DFT results

USn₂F₈ (C2/m, monoclinic) by r2SCAN+rVV10 → energy of formation -3.14 eV/atom
Tl4Pa3NpO12 (Im-3m) by r2SCAN meta-GGA → energy of formation -2.85 eV/atom
C36H26S4 (P-1) by r2SCAN+rVV10 → energy of formation 0.05 eV/atom
Tl2HfBr4Cl2 (C2/m) by r2SCAN+rVV10 → energy of formation -1.52 eV/atom
Y4Zr2In3N3 (C2/c) by r2SCAN meta-GGA → energy of formation -1.22 eV/atom
CsLuNiSe₃ (P2₁/m, monoclinic) by r2SCAN+rVV10 → energy of formation -1.38 eV/atom
K₂UTiTe₄ (P2/m, monoclinic) by r2SCAN+rVV10 → energy of formation -1.13 eV/atom
Sc3NiIr2 (Cmmm) by r2SCAN meta-GGA → energy of formation -0.91 eV/atom
Rb₃UNp₂Se₆ (C2/m, monoclinic) by r2SCAN+rVV10 → energy of formation -1.74 eV/atom
NaBi₂USe₆ (R3, rhombohedral) by r2SCAN+rVV10 → energy of formation -0.85 eV/atom
C₄H₆K₂MoO₁₁ (P2₁, monoclinic) by r2SCAN+U+rVV10 → energy of formation -1.12 eV/atom
Hf₃CuAu₂Al₃ (P-62m, hexagonal) by r2SCAN meta-GGA → energy of formation -0.55 eV/atom
TlMnPuSe₃ (Cmcm, orthorhombic) by r2SCAN+rVV10 → energy of formation -1.21 eV/atom
PrNdGeI₂ (P3m1, trigonal) by r2SCAN+rVV10 → energy of formation -1.44 eV/atom
La₄AsSe₃ (I4/mmm, tetragonal) by r2SCAN+rVV10 → energy of formation -2.19 eV/atom
La₃AuAl₃ (C2/m, monoclinic) by r2SCAN meta-GGA → energy of formation -0.56 eV/atom
NbRhPtZn (I-4m2, tetragonal) by r2SCAN meta-GGA → energy of formation -0.64 eV/atom
MnRh₈Pt₂ (C2/m, monoclinic) by r2SCAN meta-GGA → energy of formation -0.10 eV/atom
C₁₂H₁₀N₆ (P-1, triclinic) by r2SCAN+rVV10 → energy of formation 0.08 eV/atom
MgSnSb (P21/m) by r2SCAN+rVV10 → energy of formation -0.18 eV/atom
InTiSn₂Cl₈ (P-1, triclinic) by r2SCAN+U+rVV10 → energy of formation -1.30 eV/atom
MnRh₂IrS₈ (P2/m, monoclinic) by r2SCAN meta-GGA → energy of formation -0.49 eV/atom
GdY₂Mg₃HgAl₂ (Amm2, orthorhombic) by r2SCAN meta-GGA → energy of formation -0.42 eV/atom
CrRhPt (I4mm, tetragonal) by r2SCAN meta-GGA → energy of formation -0.28 eV/atom
CaMgAu (P4/nmm, tetragonal) by r2SCAN meta-GGA → energy of formation -0.66 eV/atom
Mg₄Zr (I4/mmm, tetragonal) by r2SCAN meta-GGA → energy of formation 0.01 eV/atom
CrFeIr6 (P4/mmm) by r2SCAN meta-GGA → energy of formation -0.16 eV/atom
La₇PtBr₁₂ (R-3, rhombohedral) by r2SCAN+rVV10 → energy of formation -1.97 eV/atom
Fe₂IrSi (P4mm, tetragonal) by r2SCAN meta-GGA → energy of formation -0.32 eV/atom
cubic Na3Sb (Fm-3m) by r2SCAN+rVV10 → energy of formation -0.55 eV/atom; vs experimental value: Na3Sb (P63/mmc): formation enthalpy -200 kJ/mol
Sr2PdAl4Si3 (P-4m2) by r2SCAN meta-GGA → energy of formation -0.41 eV/atom
Ac₂MgGeO₆ (P4/mmm, tetragonal) by r2SCAN meta-GGA → energy of formation -3.09 eV/atom